Computed values

crystal, symmetry, case, functional, remark, result
(11-20) rhombohedral SnPb4S5 surface, R-3m, 8.3 Å film, r2SCAN, doubtful: it includes the strain energy of another functional's geometry, surface energy 0.2 J/m²
orthorhombic Zn3S2Te, Imm2, -, SevenNet-0 (machine-learned potential), -, shear modulus (Hill average) 18.68 GPa; Young's modulus (Hill average) 50.60 GPa; Poisson's ratio (Hill average) 0.355; longitudinal speed of sound in a polycrystal 4.226 km/s; transverse speed of sound in a polycrystal 2.005 km/s; elastic Debye temperature 235.8 K
ScRh2Si2, I4/mmm, "(100) surface, 5.9 Å film", r2SCAN, -, work function 4.5 eV
orthorhombic Mn3ZrHfGe4, Fmm2, -, LDA, -, net magnetic moment 0.5 μB per atom
Au7Sb3, P-1, -, rev-vdW-DF2, -, density of states within about 0.4 eV of the Fermi level 0.370 states/eV per atom
A15 PtMo3, Pm-3n, -, r2SCAN+SOC, -, density of states within about 0.4 eV of the Fermi level 0.971 states/eV per atom
(10-10) hexagonal SnHgCa surface, P6_3mc, 12.5 Å film, r2SCAN+SOC, doubtful: it includes the strain energy of another functional's geometry, surface energy 1.0 J/m²
orthorhombic HoSI, Pmmn, -, optPBE-vdW, -, calculated band gap 0.0 eV